With r2SCAN+U, we obtain for Tl2NiAsF6 [P-1] a distance between the nearest nickel and fluorine atoms of 1.97 Å, a distance between the nearest arsenic and fluorine atoms of 2.03 Å and a distance between the nearest thallium and fluorine atoms of 2.61 Å.
Calculations on CaCu8Zn3 [P3m1] with r2SCAN yield a mean Bader effective charge QB of Ca of 1.32 e, a mean Bader effective charge QB of Cu of -0.25 e and a mean Bader effective charge QB of Zn of 0.21 e.
With HSE06, we obtain for C15H19NO2S [P-1] a calculated minimum direct band gap of 2.60 eV and a calculated band gap with SOC of 2.54 eV.
Calculations on Nb3SI4Br3 [P3m1] with r2SCAN+rVV10 shifted to the HSE06 gap yield a calculated absorption edge offset above Eg of 0.00 eV, a lowest photon energy with direct absorption coefficient α_dir ≥ 10 μm⁻¹ of 1.71 eV, an α_dir(589 nm) of 11 per μm and an ideal solar cell efficiency for a 0.5 μm thick absorber with direct absorption only of 31.8 %.
Calculations on Fe6CoRh [P4/mmm] with r2SCAN yield a single-crystal elastic constant C11 of 337 GPa, a single-crystal elastic constant C12 of 106 GPa, a single-crystal elastic constant C13 of 156 GPa, a single-crystal elastic constant C33 of 286 GPa, a single-crystal elastic constant C44 of 113 GPa and a single-crystal elastic constant C66 of 68.0 GPa.
Calculations on LaBi2Cu2O4Se2 [I4/mmm] with r2SCAN+rVV10 yield a distance between the nearest bismuth and oxygen atoms of 2.24 Å, a distance between the nearest copper and selenium atoms of 2.45 Å and a distance between the nearest lanthanum and oxygen atoms of 2.49 Å.
With r2SCAN, we obtain for ZrIr2 [Fd-3m] a density of states at the Fermi level of 0.88 per eV per atom.
Calculations on La2AgCuO2Te2 [P-4m2] with r2SCAN yield a mean Bader effective charge QB of Ag of 0.10 e, a mean Bader effective charge QB of La of 2.02 e, a mean Bader effective charge QB of Cu of 0.28 e, a mean Bader effective charge QB of O of -1.36 e and a mean Bader effective charge QB of Te of -0.85 e.
Calculations on C14H11CsO4 [C2/c] with r2SCAN+rVV10 yield an E_f of -0.39 eV per atom.
Calculations on Cs5Au4At [I4/m] with r2SCAN yield an average Bader volume of Cs of 42.1 Å3, an average Bader volume of Au of 54.7 Å3 and an average Bader volume of At of 67.3 Å3.
Calculations on LaCuH4 [P21/m] with r2SCAN yield an unscreened plasma frequency of 1.07 eV, a Fermi velocity vF (rms) of 3.25 ×10⁵ m/s, a resistivity–mean free path product (ρλ) of 148 ×10⁻¹⁶ Ω m², a minimum plasma energy ħω_p of 0.72 eV, a maximum plasma frequency of 1.29 eV and a best-axis ρλ of 108 ×10⁻¹⁶ Ω m².
With r2SCAN+SOC, we obtain for CaSiN2 (calcium silicon nitride) [I-42d] a valence-band spin splitting Δv of 0.00 meV and a spin-orbit-induced spin splitting in the conduction band of 1 meV.